[HSE06 on r²SCAN geometries] a-InGaZnO₄ (low density, 5.53 g/cc), O atom (bonded to 2 In and 2 Ga; 3.10 Å from the defect) at an O vacancy holding one H (charge +1; as H on metal; the missing O was bonded to 2 In and 1 Ga; nearest metals In at 2.0 Å, In at 2.2 Å, Ga at 2.9 Å, Ga at 3.1 Å and Zn at 3.2 Å) (remark: such values missed their lab check; a learned potential made the glass): quadrupole coupling C_Q of ¹⁷O = 3.25 MHz
[LAK on r²SCAN geometries] amorphous In-Zn oxide (In:Zn = 1:5), O atom (bonded to 4 Zn; 3.74 Å from the defect) at interstitial H (charge -1; as a hydroxyl; nearest metals Zn at 2.3 Å, Zn at 2.3 Å, In at 2.5 Å, Zn at 2.6 Å and Zn at 2.6 Å) (remark: such values missed their lab check; a learned potential made the glass; it may ionize in a larger cell; metals trap two of the electrons, and in HSE06 such forms are almost never as stable as charge +1; includes a lasting rearrangement of the glass): quadrupole coupling C_Q of ¹⁷O = -2.21 MHz